Computed values

Formula	System	Functional	Remark	IAO-derived net atomic charge q(N) in the ground state [e]
a-Al$_2$O$_3$ on a-InGaZn$_4$O$_7$	added N atom (bonded to 2 O at 1.33 to 1.34 Å and 1 Zn at 2.00 Å; 1.7 Å into the amorphous InGaZn4O7 from the interface) at an O vacancy with added N (charge +4; spin moment 1 μB; 1.7 Å into the amorphous InGaZn4O7 from the interface) in a stack	HSE06 hybrid DFT	one small model of the interface; includes a wider rearrangement of the stack; atoms move off their sites	-0.03
Si$_3$N$_4$/GaN (polar faces)	N atom (bonded to 4 Ga at 1.87 to 2.02 Å; 3.2 Å from the defect's centre; 5.9 Å into the GaN from the interface at the N face (000-1) of GaN) at an N vacancy (charge +3; 6.0 Å into the GaN from the interface at the N face (000-1) of GaN) in a stack	HSE06 hybrid DFT	one small model of the interface	-0.84